r2SCAN meta-GGA predicts that Rh2Zn5 [R-3m] has a first-neighbor distance r(Rh–Zn) of 2.49 angstrom and a Zn–Zn nearest-neighbor distance of 2.60 angstrom. r2SCAN+rVV10 gives LuCmSe3 [#63] an average volume per atom of 25.3 Å³ per atom.